DFT results

Task: estimate the r²SCAN+U+rVV10 result for TiV₂O₇ in Cc.
Answer: density 2.91 g/cm^3 and energy relative to competing phases 12 meV per atom

Task: estimate the r²SCAN result for VO(PO₄) in Imm2.
Answer: density 3.29 g/cm^3, energy relative to competing phases 17 meV per atom and energy of cohesion 5.59 eV atom⁻¹